DFT results

crystal  space group  system  functional  remark  formation energy E_f [eV]  measured
hexagonal B8 Sc3 Y1  P6/mmm, no. 191  neutral vacancy on the B sublattice (VB) (site 2 of 2), supercell size: 24 atoms, reference: pure elements  rSCAN  doubtful: it includes the strain energy of another functional's geometry  2.84  -
β-AgMgSb  P4/nmm, no. 129  neutral vacancy on the Ag sublattice (VAg), supercell size: 24 atoms, reference: pure elements  PET-OMAD-S (machine-learned potential)  -  0.34  -
trigonal As2 In3 Sb1  P3m1, no. 156  neutral Sb antisite on the In site (SbIn) (next to 4 As), supercell size: 24 atoms, reference: pure elements  GGA-PBEsol  doubtful  1.40  -
trigonal ordered AlSe₀.₇₅S₀.₂₅  P3m1, no. 156  neutral Se antisite on the S site (SeS), supercell size: 32 atoms, reference: pure elements  r2SCAN+rVV10  doubtful: it includes the strain energy of another functional's geometry  0.40  -
orthorhombic Al4 Ta1 Ti1  Amm2, no. 38  neutral vacancy on the Al sublattice (VAl) (site 1 of 4), supercell size: 36 atoms, reference: pure elements  r2SCAN meta-GGA  -  1.66  -
cubic ordered Zn₀.₂₅Cd₀.₇₅O  P4̄3m, no. 215  neutral vacancy on the O sublattice (VO), supercell size: 32 atoms, reference: pure elements  MACE-MPA-0 (machine-learned potential)  -  2.72  -
orthorhombic O2 Si1  Ima2, no. 46  neutral vacancy on the O sublattice (VO) (site 3 of 3), 36-atom simulation cell, Si-rich chemical potentials  GGA-PBEsol  -  1.08  -
HfNb3N4  Imm2  neutral Nb-on-Hf antisite, 32-atom cell, from the pure elements  PET-MAD-S 1.6 (machine-learned potential)  -  1.29  -
trigonal Te  P3₁21, no. 152  neutral lattice vacancy (VTe), supercell size: 27 atoms, reference: pure elements  SevenNet-l3i5+D3(BJ) (machine-learned potential)  -  0.53  Te (P3121): vacancy formation energy 0.8 eV (single crystal, approximate, from quenched-in acceptor concentration attributed to vacancies, quenching)
orthorhombic Hf1 Ir1 O8 Ru2  Pmmm, no. 47  neutral vacancy on the O sublattice (VO) (next to 1 Hf and 2 Ru), supercell size: 24 atoms, reference: pure elements  GGA-PBEsol  doubtful: it includes the strain energy of another functional's geometry  4.12  -
trigonal ordered WSe₁.₂₅Te₀.₇₅  P3m1, no. 156  neutral Se antisite on the W site (SeW) (site 2 of 4), supercell size: 36 atoms, reference: pure elements  PBE+D3(BJ)  -  3.51  -
tetragonal As1 Cu1 Si1 Zr1  P4/nmm, no. 129  neutral vacancy on the Si sublattice (VSi), supercell size: 32 atoms, reference: pure elements  GGA-PBEsol  -  2.14  -
hexagonal Mo1 N2 Zr1  P6̄, no. 174  neutral vacancy on the Zr sublattice (VZr) (3-fold site), supercell size: 36 atoms, reference: pure elements  PET-OMat-S (machine-learned potential)  -  3.51  -
rhombohedral Au1 Pt1  R3̄m, no. 166  neutral interstitial N (Nᵢ), 32-atom simulation cell, Au-rich chemical potentials  PET-OMat-S (machine-learned potential)  -  2.09  -
orthorhombic ordered Ta₀.₂₅Nb₀.₇₅As₀.₂₅P₀.₇₅  Pmm2, no. 25  neutral Ta antisite on the Nb site (TaNb) (next to 2 As and 4 P), supercell size: 32 atoms, reference: pure elements  PET-OMat-S (machine-learned potential)  -  0.20  -
orthorhombic ordered Si₁.₅Ge₀.₅C  Pmm2, no. 25  neutral vacancy on the Si sublattice (VSi) (site 2 of 4), supercell size: 24 atoms, reference: pure elements  WC  doubtful: it includes the strain energy of another functional's geometry  0.69  -
cubic Cd1 O1  Fm3̄m, no. 225  neutral vacancy on the O sublattice (VO), 32-atom simulation cell, O-rich chemical potentials  GGA-PBEsol  -  2.72  -
monoclinic ordered Ga₀.₅Al₀.₅N  Cm, no. 8  neutral vacancy on the N sublattice (VN) (site 4 of 6), supercell size: 36 atoms, reference: pure elements  r2SCAN meta-GGA  -  6.50  -
tetragonal Ba2 O6 Sn1 Zr1  P4/mmm, no. 123  neutral vacancy on the Zr sublattice (VZr), supercell size: 40 atoms, reference: pure elements  WC  doubtful: it includes the strain energy of another functional's geometry  16.32  -
trigonal Cd1 Sn2 Te3  P3̄m1, no. 164  neutral Sn antisite on the Cd site (SnCd), supercell size: 24 atoms, reference: pure elements  GGA-PBEsol  doubtful  -0.19  -
IrCoCu2Al4  Cmm2  neutral Co vacancy, 32-atom cell, from the pure elements  r2SCAN meta-GGA  -  2.04  -
monoclinic Mo2 S8 V1 W1  Cm, no. 8  neutral W antisite on the Mo site (W_Mo) (site 1 of 2), supercell size: 24 atoms, reference: pure elements  optB88-vdW  doubtful: it includes the strain energy of another functional's geometry  0.22  -
cubic Na₃SbSe₄  -  neutral Sb antisite on the Na site (SbNa), supercell size: 32 atoms, reference: pure elements  PET-MAD-S 1.6+D3(BJ) (machine-learned potential)  -  3.04  -
diamond cubic Si  Fd3̄m, no. 227  neutral interstitial Si (Siᵢ), supercell size: 54 atoms, reference: pure elements  GGA-PBEsol  doubtful  2.97  -
α-AlF₃  -  neutral vacancy on the Al sublattice (VAl), 32-atom simulation cell, F-rich chemical potentials  GGA-PBEsol  -  3.85  -
orthorhombic ordered Pt₅InAs₀.₅P₀.₅  Pmmm, no. 47  neutral P antisite on the In site (PIn), supercell size: 28 atoms, reference: pure elements  PET-OMat-S (machine-learned potential)  -  1.83  -
tetragonal ordered Sn₀.₅Ge₀.₅O  P4/nmm, no. 129  neutral vacancy on the O sublattice (VO) (next to 4 Ge), supercell size: 32 atoms, reference: pure elements  rVV10  -  4.10  -
rhombohedral ordered In₀.₅GaAl₀.₅O₃  R3, no. 146  neutral vacancy on the Ga sublattice (VGa) (site 2 of 2), supercell size: 40 atoms, reference: pure elements  GGA-PBE  -  8.02  -
tetragonal ordered Mg₀.₂₅Cd₀.₂₅Zn₀.₅Te  P4̄m2, no. 115  neutral vacancy on the Mg sublattice (VMg), supercell size: 32 atoms, reference: pure elements  GGA-PBE  -  3.38  -
ordered Sb₂Se₀.₅Te₂.₅  -  neutral Se antisite on the Sb site (SeSb) (next to 1 Se and 5 Te) in a sheet, supercell size: 20 atoms, reference: pure elements  r2SCAN meta-GGA  doubtful: it includes the strain energy of another functional's geometry  1.07  -
hexagonal Be3 Na2 S4  P6̄m2, no. 187  neutral interstitial O (Oᵢ), supercell size: 27 atoms, reference: pure elements  PBEsol+D3(BJ)  doubtful: it includes the strain energy of another functional's geometry  -2.32  -
rhombohedral Al2 N1 P1  R3̄m, no. 166  neutral Al antisite on the P site (AlP), supercell size: 28 atoms, reference: pure elements  r2SCAN meta-GGA  -  1.05  -